First-principles data

compound, symmetry, method, result
rubidium selenide (Rb₅Se₃), I4/m, r2SCAN+rVV10 shifted to the HSE06 gap, refractive index in the long-wavelength limit 1.93; ε_∞ 3.73; refractive index at 589 nm 2.01; long-wavelength birefringence 0.092; optical birefringence at 589 nm 0.122; lowest photon energy with direct absorption coefficient α_dir ≥ 1 μm⁻¹ 3.42 eV
KAs4O6Br, P6/mmm, r2SCAN+rVV10 shifted to the HSE06 gap, lowest photon energy with direct absorption coefficient α_dir ≥ 1 μm⁻¹ 4.64 eV; calculated onset–gap separation (E_onset − E_gap) 0.32 eV; lowest photon energy with direct absorption coefficient α_dir ≥ 10 μm⁻¹ 4.69 eV; direct-transition absorption coefficient α(589 nm) 0.00 per μm; ideal solar cell efficiency for a 0.5 μm thick absorber with direct absorption only 0.0 %
KH₂Cl₃, C2/c, DFT (r2SCAN), VB1–VB2 splitting 0.00 eV
TiMo2Ga, Ama2, DFT (r2SCAN), real part of the dielectric function at 633 nm 2.5; dielectric loss factor ε″ at 633 nm wavelength 30
intermetallic TiPtCu, I4mm, DFT (r2SCAN), interband ε_2 at 0.5 eV 0.30; interband ε_2 at 0.75 eV 7.7; interband ε_2 at 1 eV 22; interband ε_2 at 1.25 eV 22; interband ε_2 at 1.5 eV 22; interband ε_2 at 2 eV 15
CaRuF5, C2/c, DFT (r2SCAN), ⟨V_Bader⟩(Ca) 11.7 Å^3; ⟨V_Bader⟩(Ru) 12.8 Å^3; ⟨V_Bader⟩(F) 15.8 Å^3
magnesium platinum germanide (Mg₂Pt₅Ge), Pbam, DFT (r2SCAN), intraband plasma frequency 2.66 eV; root-mean-square Fermi velocity 5.98 ×10⁵ m/s; product of resistivity and mean free path 43.5 ×10⁻¹⁶ Ω m²; lowest plasma frequency ω_p 2.55 eV; maximum plasma energy ħω_p 2.86 eV; ρ × λ (best axis) 38.0 ×10⁻¹⁶ Ω m²
Hf2TiPd, P4/mmm, DFT (r2SCAN), number of electrons in occupied 5d states per Hf atom 3.0; DOS-weighted average of E − E_F over occupied Hf 5d states -1.97 eV; number of electrons in occupied 3d states per Ti atom 2.9; DOS-weighted average of E − E_F over occupied Ti 3d states -1.19 eV; number of electrons in occupied 4d states per Pd atom 9.2; DOS-weighted average of E − E_F over occupied Pd 4d states -4.07 eV
intermetallic Mg₄Ir₂In₅, P2/m, DFT (r2SCAN), free-carrier plasma energy without interband screening 4.94 eV; minimum unscreened plasma energy over polarizations 4.46 eV; energy of the lowest plasmon mode 11.40 eV; −ε_1/ε_2 at 633 nm 0.75; opaque-surface solar absorptance α_sol 26 %; fraction of daylight transmitted by a 10-nm-thick film 20 %
Li3Cu2Ge2, R-3m, DFT (r2SCAN), number of electrons in occupied 3d states per Cu atom 9.7; DOS-weighted average of E − E_F over occupied Cu 3d states -3.49 eV; number of electrons in occupied 4s states per Ge atom 1.6; DOS-weighted average of E − E_F over occupied Ge 4s states -8.72 eV; number of electrons in occupied 4p states per Ge atom 3.6; DOS-weighted average of E − E_F over occupied Ge 4p states -3.00 eV
C₃₈H₃₈O₄, P-1, r2SCAN+SOC, valence-band spin-splitting energy 0.00 meV; VB spin-splitting coefficient α 0.00 eV Å; CB spin splitting 0.00 meV; linear spin-splitting coefficient of the conduction band 0.00 eV Å
intermetallic Y₃PdPt, P-1, DFT (r2SCAN), volume 25.7 A^3/atom